{"compound": "CdCu₂GeTeSe₃", "space_group": "Cm", "system": "n-type carriers", "method": "r2SCAN with spin–orbit coupling", "remark": "The undoped crystal's own electrons and holes change the coefficient by 10 μV/K or more up to 10¹⁸ per cm³ at 600 K and up to 10¹⁹ at 900 K, and the second set's often at heavier doping and lower temperature too. Those values hang on the gap, and on giving electrons and holes the same relaxation time. r2SCAN usually makes a gap too narrow. HSE06 gives these bands a gap of 0.72 eV", "thermopower S with 1e+18 carriers/cm³ at 900 K [uV/K]": -100, "thermopower S with 1e+19 carriers/cm³ at 900 K [uV/K]": -142, "thermopower S with 1e+20 carriers/cm³ at 900 K [uV/K]": -135}
{"compound": "NiSi64", "space_group": "P-43m", "system": "electrons", "method": "HSE06 with spin–orbit coupling", "thermopower S with 1e+18 carriers/cm³ at 900 K [uV/K]": -528, "thermopower S with 1e+19 carriers/cm³ at 900 K [uV/K]": -429, "thermopower S with 1e+20 carriers/cm³ at 900 K [uV/K]": -243, "thermopower S with 1e+21 carriers/cm³ at 900 K [uV/K]": -106}
{"compound": "HfSrSi₃O₉", "space_group": "P6̄c2", "system": "mobile holes (h⁺)", "method": "r2SCAN with spin–orbit coupling", "thermopower S with 1e+18 carriers/cm³ at 900 K [uV/K]": 796, "thermopower S with 1e+19 carriers/cm³ at 900 K [uV/K]": 598, "thermopower S with 1e+20 carriers/cm³ at 900 K [uV/K]": 400, "thermopower S with 1e+21 carriers/cm³ at 900 K [uV/K]": 200}
{"compound": "C18H26K2N2O4S4", "space_group": "P-1", "system": "holes", "method": "r2SCAN with spin–orbit coupling", "remark": "The holes are so heavy that they may hop rather than move in bands, which the calculation assumes", "thermopower S with 1e+18 carriers/cm³ at 900 K [uV/K]": 751, "thermopower S with 1e+19 carriers/cm³ at 900 K [uV/K]": 552, "thermopower S with 1e+20 carriers/cm³ at 900 K [uV/K]": 353, "thermopower S with 1e+21 carriers/cm³ at 900 K [uV/K]": 149}
{"compound": "Na₂BaMgP₂O₈", "space_group": "P3̄", "system": "mobile holes (h⁺)", "method": "HSE06 with spin–orbit coupling", "thermopower S with 1e+18 carriers/cm³ at 900 K [uV/K]": 861, "thermopower S with 1e+19 carriers/cm³ at 900 K [uV/K]": 663, "thermopower S with 1e+20 carriers/cm³ at 900 K [uV/K]": 464, "thermopower S with 1e+21 carriers/cm³ at 900 K [uV/K]": 265}
{"compound": "HfBa₂Se₂S₂", "space_group": "I4/mmm", "system": "n-type carriers", "method": "HSE06 with spin–orbit coupling", "thermopower S with 1e+18 carriers/cm³ at 900 K [uV/K]": -540, "thermopower S with 1e+19 carriers/cm³ at 900 K [uV/K]": -343, "thermopower S with 1e+20 carriers/cm³ at 900 K [uV/K]": -148}
{"compound": "In₃Ru", "space_group": "P4₂/mnm", "system": "mobile holes (h⁺)", "method": "r2SCAN with spin–orbit coupling", "remark": "The undoped crystal's own electrons and holes change the coefficient by 10 μV/K or more up to 10¹⁹ per cm³ at 600 K and up to 10²⁰ at 900 K, and the second set's often at heavier doping and lower temperature too. Those values hang on the gap, and on giving electrons and holes the same relaxation time. HSE06 gives these bands a gap of 0.56 eV", "thermopower S with 1e+18 carriers/cm³ at 900 K [uV/K]": 170, "thermopower S with 1e+19 carriers/cm³ at 900 K [uV/K]": 194, "thermopower S with 1e+20 carriers/cm³ at 900 K [uV/K]": 257, "thermopower S with 1e+21 carriers/cm³ at 900 K [uV/K]": 136}
{"compound": "BiTeS", "space_group": "C2/m", "system": "n-type carriers", "method": "r2SCAN with spin–orbit coupling", "remark": "The undoped crystal's own electrons and holes change the coefficient by 10 μV/K or more up to 10²⁰ per cm³ at 300 K, up to 10²⁰ at 600 K and up to 10²⁰ at 900 K, and the second set's often at heavier doping and lower temperature too. Those values hang on the overlap, and on giving electrons and holes the same relaxation time. r2SCAN can close a real gap. HSE06 gives these bands no gap", "thermopower S with 1e+18 carriers/cm³ at 900 K [uV/K]": -116, "thermopower S with 1e+19 carriers/cm³ at 900 K [uV/K]": -117, "thermopower S with 1e+20 carriers/cm³ at 900 K [uV/K]": -118, "thermopower S with 1e+21 carriers/cm³ at 900 K [uV/K]": -39}
{"compound": "La₄Sr₃O₉", "space_group": "Cc", "system": "n-type carriers", "method": "r2SCAN with spin–orbit coupling", "thermopower S with 1e+18 carriers/cm³ at 900 K [uV/K]": -738, "thermopower S with 1e+19 carriers/cm³ at 900 K [uV/K]": -540, "thermopower S with 1e+20 carriers/cm³ at 900 K [uV/K]": -342, "thermopower S with 1e+21 carriers/cm³ at 900 K [uV/K]": -152}
{"compound": "Ni2In-type CaF2", "space_group": "P63/mmc", "system": "electrons", "method": "r2SCAN with spin–orbit coupling", "thermopower S with 1e+18 carriers/cm³ at 900 K [uV/K]": -589, "thermopower S with 1e+19 carriers/cm³ at 900 K [uV/K]": -391, "thermopower S with 1e+20 carriers/cm³ at 900 K [uV/K]": -202, "thermopower S with 1e+21 carriers/cm³ at 900 K [uV/K]": -70}
{"compound": "ScCuS₂", "space_group": "P3m1", "system": "n-type carriers", "method": "HSE06 with spin–orbit coupling", "thermopower S with 1e+18 carriers/cm³ at 900 K [uV/K]": -752, "thermopower S with 1e+19 carriers/cm³ at 900 K [uV/K]": -554, "thermopower S with 1e+20 carriers/cm³ at 900 K [uV/K]": -358, "thermopower S with 1e+21 carriers/cm³ at 900 K [uV/K]": -179}
{"compound": "TlLiHPO₃", "space_group": "C2", "system": "n-type carriers", "method": "r2SCAN with spin–orbit coupling", "thermopower S with 1e+18 carriers/cm³ at 900 K [uV/K]": -781, "thermopower S with 1e+19 carriers/cm³ at 900 K [uV/K]": -583, "thermopower S with 1e+20 carriers/cm³ at 900 K [uV/K]": -384, "thermopower S with 1e+21 carriers/cm³ at 900 K [uV/K]": -184}
{"compound": "HgC₄N₂H₄Br₂", "space_group": "C2/m", "system": "n-type carriers", "method": "r2SCAN with spin–orbit coupling", "thermopower S with 1e+18 carriers/cm³ at 900 K [uV/K]": -711, "thermopower S with 1e+19 carriers/cm³ at 900 K [uV/K]": -513, "thermopower S with 1e+20 carriers/cm³ at 900 K [uV/K]": -316, "thermopower S with 1e+21 carriers/cm³ at 900 K [uV/K]": -131}
{"compound": "ZrGaBiO₅", "space_group": "C2/c", "system": "mobile holes (h⁺)", "method": "HSE06 with spin–orbit coupling", "thermopower S with 1e+18 carriers/cm³ at 900 K [uV/K]": 686, "thermopower S with 1e+19 carriers/cm³ at 900 K [uV/K]": 488, "thermopower S with 1e+20 carriers/cm³ at 900 K [uV/K]": 297, "thermopower S with 1e+21 carriers/cm³ at 900 K [uV/K]": 138}
{"compound": "BaAgScSe2S", "space_group": "Cmcm", "system": "electrons", "method": "HSE06 with spin–orbit coupling", "thermopower S with 1e+18 carriers/cm³ at 900 K [uV/K]": -619, "thermopower S with 1e+19 carriers/cm³ at 900 K [uV/K]": -422, "thermopower S with 1e+20 carriers/cm³ at 900 K [uV/K]": -233, "thermopower S with 1e+21 carriers/cm³ at 900 K [uV/K]": -88}
{"compound": "Sr3O(CO4)", "space_group": "I4/mcm", "system": "electrons", "method": "HSE06 with spin–orbit coupling", "thermopower S with 1e+18 carriers/cm³ at 900 K [uV/K]": -804, "thermopower S with 1e+19 carriers/cm³ at 900 K [uV/K]": -605, "thermopower S with 1e+20 carriers/cm³ at 900 K [uV/K]": -406, "thermopower S with 1e+21 carriers/cm³ at 900 K [uV/K]": -205}
{"compound": "SnAu₂F₈", "space_group": "P1̄", "system": "mobile holes (h⁺)", "method": "r2SCAN with spin–orbit coupling", "remark": "The undoped crystal's own electrons and holes change the coefficient by 10 μV/K or more up to 10¹⁸ per cm³ at 900 K, and the second set's often at heavier doping and lower temperature too. Those values hang on the gap, and on giving electrons and holes the same relaxation time. r2SCAN usually makes a gap too narrow. HSE06 gives these bands a gap of 3.03 eV; The holes are so heavy that they may hop rather than move in bands, which the calculation assumes", "thermopower S with 1e+18 carriers/cm³ at 900 K [uV/K]": 868, "thermopower S with 1e+19 carriers/cm³ at 900 K [uV/K]": 708, "thermopower S with 1e+20 carriers/cm³ at 900 K [uV/K]": 510, "thermopower S with 1e+21 carriers/cm³ at 900 K [uV/K]": 311}
{"compound": "Ni₃Cs₂Se₄", "space_group": "Fmmm", "system": "n-type carriers", "method": "r2SCAN with spin–orbit coupling", "remark": "The undoped crystal's own electrons and holes change the coefficient by 10 μV/K or more up to 10¹⁸ per cm³ at 600 K and up to 10¹⁹ at 900 K, and the second set's often at heavier doping and lower temperature too. Those values hang on the gap, and on giving electrons and holes the same relaxation time. r2SCAN usually makes a gap too narrow. HSE06 gives these bands a gap of 1.93 eV", "thermopower S with 1e+18 carriers/cm³ at 900 K [uV/K]": -248, "thermopower S with 1e+19 carriers/cm³ at 900 K [uV/K]": -458, "thermopower S with 1e+20 carriers/cm³ at 900 K [uV/K]": -375, "thermopower S with 1e+21 carriers/cm³ at 900 K [uV/K]": -177}
{"compound": "Cd₂MgS₃", "space_group": "Cmc2₁", "system": "mobile holes (h⁺)", "method": "r2SCAN with spin–orbit coupling", "thermopower S with 1e+18 carriers/cm³ at 900 K [uV/K]": 770, "thermopower S with 1e+19 carriers/cm³ at 900 K [uV/K]": 572, "thermopower S with 1e+20 carriers/cm³ at 900 K [uV/K]": 375, "thermopower S with 1e+21 carriers/cm³ at 900 K [uV/K]": 185}
{"compound": "ScInSe3", "space_group": "Cmc21", "system": "electrons", "method": "r2SCAN with spin–orbit coupling", "remark": "The undoped crystal's own electrons and holes change the coefficient by 10 μV/K or more up to 10¹⁸ per cm³ at 900 K, and the second set's often at heavier doping and lower temperature too. Those values hang on the gap, and on giving electrons and holes the same relaxation time. r2SCAN usually makes a gap too narrow. HSE06 gives these bands a gap of 1.29 eV", "thermopower S with 1e+18 carriers/cm³ at 900 K [uV/K]": -432, "thermopower S with 1e+19 carriers/cm³ at 900 K [uV/K]": -448, "thermopower S with 1e+20 carriers/cm³ at 900 K [uV/K]": -255, "thermopower S with 1e+21 carriers/cm³ at 900 K [uV/K]": -78}
{"compound": "monoclinic calcium pyroniobate", "system": "n-type carriers", "method": "r2SCAN with spin–orbit coupling", "thermopower S with 1e+18 carriers/cm³ at 900 K [uV/K]": -724, "thermopower S with 1e+19 carriers/cm³ at 900 K [uV/K]": -526, "thermopower S with 1e+20 carriers/cm³ at 900 K [uV/K]": -329, "thermopower S with 1e+21 carriers/cm³ at 900 K [uV/K]": -145}
{"compound": "ZnMgSe₂", "space_group": "Pna2₁", "system": "mobile holes (h⁺)", "method": "HSE06 with spin–orbit coupling", "thermopower S with 1e+18 carriers/cm³ at 900 K [uV/K]": 691, "thermopower S with 1e+19 carriers/cm³ at 900 K [uV/K]": 493, "thermopower S with 1e+20 carriers/cm³ at 900 K [uV/K]": 298, "thermopower S with 1e+21 carriers/cm³ at 900 K [uV/K]": 125}
{"compound": "lutetium pyrosilicate", "space_group": "P4₃2₁2", "system": "mobile holes (h⁺)", "method": "r2SCAN with spin–orbit coupling", "remark": "The holes are so heavy that they may hop rather than move in bands, which the calculation assumes", "thermopower S with 1e+18 carriers/cm³ at 900 K [uV/K]": 874, "thermopower S with 1e+19 carriers/cm³ at 900 K [uV/K]": 676, "thermopower S with 1e+20 carriers/cm³ at 900 K [uV/K]": 477, "thermopower S with 1e+21 carriers/cm³ at 900 K [uV/K]": 278}
{"compound": "ZrCuNaS₃", "space_group": "Cmcm", "system": "mobile holes (h⁺)", "method": "r2SCAN with spin–orbit coupling", "remark": "The undoped crystal's own electrons and holes change the coefficient by 10 μV/K or more up to 10¹⁸ per cm³ at 600 K and up to 10¹⁹ at 900 K, and the second set's often at heavier doping and lower temperature too. Those values hang on the gap, and on giving electrons and holes the same relaxation time. r2SCAN usually makes a gap too narrow. HSE06 gives these bands a gap of 1.40 eV", "thermopower S with 1e+18 carriers/cm³ at 900 K [uV/K]": 130, "thermopower S with 1e+19 carriers/cm³ at 900 K [uV/K]": 415, "thermopower S with 1e+20 carriers/cm³ at 900 K [uV/K]": 263, "thermopower S with 1e+21 carriers/cm³ at 900 K [uV/K]": 98}